Simulation summary

yttrium-doped Hf$_{0.5}$Zr$_{0.5}$O$_{2}$ in the polar Pca2_1 phase, Y on 6.25% of cation sites with compensating V_O on 1.56% of O sites, (001) film at 0% biaxial strain, one quasi-random Hf15Zr15Y2O63 cell, uniform polarization reversal with oxygen crossing the cation planes, through Pbcm | r2SCAN+rVV10 (remark: not checked against measurements) | polarisation switching barrier: 149.7 meV per formula unit | E$_{reversed}$ − E$_{initial}$ (dopants fixed in place): 3.5 meV per formula unit | half the switched polarization along c: 66.7 μC/cm2
polar orthorhombic ZrO$_{2}$ with Ti substituting for 6.25% of the cations, (001) film at -2% biaxial strain, one quasi-random Zr30Ti2O64 cell, uniform polarization reversal through the tetragonal structure | r2SCAN+rVV10 (remark: not checked against measurements) | polarisation switching barrier: 46.6 meV per formula unit | E$_{reversed}$ − E$_{initial}$ (dopants fixed in place): 2.6 meV per formula unit | half the switched polarization along c: 61.4 μC/cm2
polar orthorhombic (Pca21) ZrO2 with Ta on 12.5% of the cation sites and N on 6.25% of the anion sites, stress-free, one quasi-random Zr28Ta4O60N4 cell, uniform polarization reversal through the tetragonal structure | HSE06 on r2SCAN+rVV10 geometries (remark: not checked against measurements) | polarisation switching barrier: 46.2 meV per formula unit
Gd/F co-substituted polar orthorhombic ZrO$_{2}$, Gd at 6.25% of the cation sublattice and F at 3.12% of the anion sublattice, stress-free, one quasi-random Zr30Gd2O62F2 cell, uniform polarization reversal through the tetragonal structure | r2SCAN+rVV10 (remark: not checked against measurements) | polarisation switching barrier: 37.1 meV per formula unit | E$_{reversed}$ − E$_{initial}$ (dopants fixed in place): 5.7 meV per formula unit | half the switched polarization along c: 49.4 μC/cm2
iron-doped ZrO$_{2}$ in the polar Pca2_1 phase, Fe on 6.25% of cation sites with compensating V_O on 1.56% of O sites, stress-free, one quasi-random Zr30Fe2O63 cell, lowest unconstrained path found for polarization reversal in 32 formula units | PBEsol (remark: not checked against measurements) | polarisation switching barrier: 28.7 meV per formula unit
wurtzite-type GaN with magnesium substituted on 25% and tantalum on 12.5% of the cation sites, stress-free, one quasi-random Ga30Mg12Ta6N48 cell, lowest unconstrained path found for polarization reversal in 48 formula units | r2SCAN+rVV10 (remark: not checked against measurements) | polarisation switching barrier: 79.1 meV per formula unit
polar orthorhombic (space group No. 29) ZrO$_{2}$ co-substituted with Y (3.12% of cation sites) and Ga (3.12% of cation sites) plus compensating O-site vacancies (1.56% of O sites), stress-free, one quasi-random Zr30YGaO63 cell, uniform polarization reversal with the polar and spacer layers swapping roles | PBEsol (remark: not checked against measurements) | polarisation switching barrier: 29.3 meV per formula unit | E$_{reversed}$ − E$_{initial}$ (dopants fixed in place): 13.3 meV per formula unit | half the switched polarization along c: 48.4 μC/cm2
Al$_{0.75}$Sc$_{0.25}$N (wurtzite), La content 16.7% of cation sites, (0001) film at +3% biaxial strain, one quasi-random Al28Sc12La8N48 cell, uniform polarization reversal through the layered hexagonal structure | r2SCAN+rVV10 (remark: not checked against measurements) | polarisation switching barrier: 184.5 meV per formula unit | E$_{reversed}$ − E$_{initial}$ (dopants fixed in place): 0.1 meV per formula unit | half the switched polarization along c: 87.4 μC/cm2
Al$_{0.83}$Sc$_{0.17}$N (wurtzite), Ga content 50% of cation sites, stress-free, one quasi-random Ga24Al16Sc8N48 cell, lowest unconstrained path found for polarization reversal in 48 formula units | r2SCAN+rVV10 (remark: not checked against measurements) | polarisation switching barrier: 94.4 meV per formula unit
GaN (wurtzite), La content 8.33% of cation sites, (0001) film at -3% biaxial strain, one quasi-random Ga44La4N48 cell, uniform polarization reversal through the layered hexagonal structure | r2SCAN+rVV10 (remark: not checked against measurements) | polarisation switching barrier: 560.3 meV per formula unit | E$_{reversed}$ − E$_{initial}$ (dopants fixed in place): 0.5 meV per formula unit | half the switched polarization along c: 139.8 μC/cm2
wurtzite Al$_{0.67}$Sc$_{0.33}$N with Be on 2.08% of the cation sites and O on 2.08% of the anion sites, stress-free, one quasi-random Al31Sc16BeN47O cell, lowest unconstrained path found for polarization reversal in 48 formula units | r2SCAN (remark: not checked against measurements) | polarisation switching barrier: 62.8 meV per formula unit
polar orthorhombic (Pca21) Hf0.5Zr0.5O2 with Ca on 6.25% of the cation sites and Nb on 12.5% of the cation sites, stress-free, one quasi-random Hf13Zr13Nb4Ca2O64 cell, uniform polarization reversal with oxygen crossing the cation planes, through Pbcm | r2SCAN (remark: not checked against measurements) | polarisation switching barrier: 147.0 meV per formula unit | E$_{reversed}$ − E$_{initial}$ (dopants fixed in place): 3.2 meV per formula unit | half the switched polarization along c: 69.4 μC/cm2
AlN (wurtzite), Nd content 8.33% of cation sites, stress-free, one quasi-random Al44Nd4N48 cell, lowest unconstrained path found for polarization reversal in 48 formula units | LDA (remark: not checked against measurements) | polarisation switching barrier: 69.5 meV per formula unit
wurtzite AlN with Y on 8.33% of the cation sites, stress-free, one quasi-random Al44Y4N48 cell, lowest unconstrained path found for polarization reversal in 48 formula units | r2SCAN+rVV10 (remark: not checked against measurements) | polarisation switching barrier: 74.6 meV per formula unit
wurtzite ZnO with Mg on 50% of the cation sites, with the dopants filling whole columns along c, stress-free, Zn24Mg24O48 cell, lowest unconstrained path found for polarization reversal in 48 formula units | r2SCAN+rVV10 (remark: not checked against measurements; its saddle is one of uniform reversal) | polarisation switching barrier: 37.6 meV per formula unit
magnesium-doped ZrO$_{2}$ in the polar Pca2_1 phase, Mg on 3.12% of cation sites with compensating V_O on 1.56% of O sites, (111) film at +1% biaxial strain, one quasi-random Zr31MgO63 cell, uniform polarization reversal with oxygen crossing the cation planes, through Pbcm | r2SCAN+rVV10 (remark: not checked against measurements) | polarisation switching barrier: 133.8 meV per formula unit | E$_{reversed}$ − E$_{initial}$ (dopants fixed in place): -0.5 meV per formula unit | half the switched polarization along c: 67.3 μC/cm2 | projection of the spontaneous electric polarisation onto the film normal: 38.8 μC/cm2